Simulation summary

[r2SCAN] LaNi4As2 (P42/mnm), (201) surface: workfunction = 3.68 eV
[r2SCAN, with HSE06's ε∞] MnS4Zn3 (I-42m, No. 121): maximum thickness-mode coupling k_t² for longitudinal bulk acoustic waves = 0.3 %, largest g_33 over all crystal orientations = 26.9 mV m/N, maximum piezoelectric energy-harvesting FOM (e31,f)²/(ε_0ε_r) = 0.3 GPa, maximum thickness-shear electromechanical coupling coefficient k² = 0.7 %